Computed values

ordered Sn₀.₂₅Si₀.₂₅Ge₀.₅ [R3m, no. 160] by DFT (PBEsol) => lattice constant a 4.122 Å, lattice constant c 20.26 Å
Ti₃NiSi₄ [Pm, no. 6] by DFT (PBE) => lattice constant a 4.967 Å, lattice constant b 3.831 Å, lattice constant c 6.109 Å, β of the conventional cell 101.7 °